Calculated properties

Compound & Space group & System & Method & Remark & Result \\
\hline
α-quartz silica & P3_221, No. 154 & vacancy–germanium complex (v_O–Ge_Si), spin magnetic moments of 1 and 0 μB in charge states +1 and 0, respectively, metastable in charge state +1 & r²SCAN & one charge is never the lowest (negative U); this method missed its lab check & trap level Et − Ev (0/+) 0.32 eV; donor ionization energy (0/+) 6.29 eV \\
tetragonal hafnium oxide & - & cobalt interstitial (Co_i) & r²SCAN with HSE06 band edges & a lower state may be missing; less sure for a partly filled d or f shell; the host's gap may be too narrow & trap level Et − Ev (+/2+) 2.99 eV; trap depth Ec − Et (+/2+) 3.38 eV; trap level Et − Ev (0/+) 4.98 eV; donor ionization energy (0/+) 1.39 eV \\